DFT results

SiOCN (amorphous, 11 at% H, model formula Si40O40N18C10H14), reaction Si-N + HBr → Si-Br + H-N of one molecule with one Si-N bond, at one 1.69 Å bond picked for a low transition state, with the attacked Si bonded to 2 O and 2 N, and the leaving N to 1 H and 2 Si at angles of 117° and 135° to the bond, with the molecule beside it, before it reacts by r2SCAN+rVV10 (remark: the glass is a bond-switching model) -> Bader charge on Si at the site of attack 3.18 e, net Bader charge on the departing N -1.98 e, partial charge (Bader) on the molecule's Br -0.18 e, net Bader charge on the transferring H 0.19 e
non-crystalline Al2SiO5, reaction Si-O + H2 → Si-H + H-O of one molecule with one Si-O bond, at the barrier top, for a typical 1.62 Å bond whose attacked Si has 5 O neighbours and whose leaving O has 1 Si and 2 Al neighbours at 93° and 132° to the bond by r2SCAN+rVV10 (remark: a learned potential made the glass; other bonds change too; the attacked bond doesn't fully break) -> Bader charge on Si at the site of attack 3.24 e, net Bader charge on the departing O -1.51 e, Bader charge on the attacking H atom of the molecule -0.70 e, net Bader charge on the transferring H 0.57 e
hydrogenated amorphous Si network (H12Si108) in which 10% of the atoms are H, reaction Si-H + HBr → Si-Br + H2 of one molecule with one Si-H bond, at one 1.5 Å bond picked for a low product, with the attacked Si bonded to 1 H and 3 Si, and the leaving H to 1 Si, before the molecule comes by r2SCAN+rVV10 (remark: a learned potential made the glass) -> Bader charge on Si at the site of attack 0.71 e, net Bader charge on the departing H -0.63 e
non-crystalline Y2Si2O7, reaction Si-O + NH3 → Si-NH2 + H-O of one molecule with one Si-O bond, site: 1.64 Å Si–O bond (typical), attacked Si CN 4 (O), leaving O with 1 Si and 2 Y neighbours at 121° and 128° to the bond, molecule present, not yet reacted by r2SCAN+rVV10 (remark: a learned potential made the glass; other bonds change too) -> Bader charge on Si at the site of attack 3.20 e, net Bader charge on the departing O -1.56 e, partial charge (Bader) on the molecule's N -1.34 e, net Bader charge on the transferring H 0.44 e
silicon-rich hydrogenated amorphous silicon nitride (SiN:H) with 13% H (modelled as Si52N56H16), reaction Si-N + HBr → Si-Br + H-N of one molecule with one Si-N bond, at one 1.73 Å bond picked as typical, with the attacked Si bonded to 1 H and 3 N, and the leaving N to 1 H and 2 Si at angles of 107° and 149° to the bond, before the molecule comes by r2SCAN+rVV10 (remark: the glass is a bond-switching model) -> Bader charge on Si at the site of attack 3.01 e, net Bader charge on the departing N -1.95 e
amorphous SiO2 of low density, reaction Si-O + HCl → Si-Cl + H-O of one molecule with one Si-O bond, at one 1.62 Å bond picked for a low transition state, with the attacked Si bonded to 4 O, and the leaving O to 2 Si at an angle of 129° to the bond, before the molecule comes by r2SCAN+rVV10 (remark: the glass is a bond-switching model) -> Bader charge on Si at the site of attack 3.26 e, net Bader charge on the departing O -1.63 e
Si30B8O72 model of borosilicate glass with four B for every 15 Si, reaction Si-O + HCl → Si-Cl + H-O of one molecule with one Si-O bond, in the reactant complex for cleavage of one typical Si–O bond (length 1.61 Å, Si–O–Si angle 144°, Si center bound to 4 O, departing O to 2 Si) by r2SCAN+rVV10 (remark: the glass is a bond-switching model) -> Bader charge on Si at the site of attack 3.28 e, net Bader charge on the departing O -1.63 e, partial charge (Bader) on the molecule's Cl -0.36 e, net Bader charge on the transferring H 0.35 e
a-SiOₓ (x = 1.5, Si44O66 model), reaction Si-Si + HCl → Si-Cl + H-Si of one molecule with one Si-Si bond, at one 2.3 Å bond picked for a low transition state, with the attacked Si bonded to 2 O and 2 Si, and the leaving Si to 3 O and 1 Si at angles of 107°, 108° and 116° to the bond, at the transition state by r2SCAN+rVV10 (remark: the glass is a bond-switching model; other bonds change too) -> Bader charge on Si at the site of attack 1.92 e, net Bader charge on the departing Si 2.92 e, partial charge (Bader) on the molecule's Cl -0.56 e, net Bader charge on the transferring H -0.54 e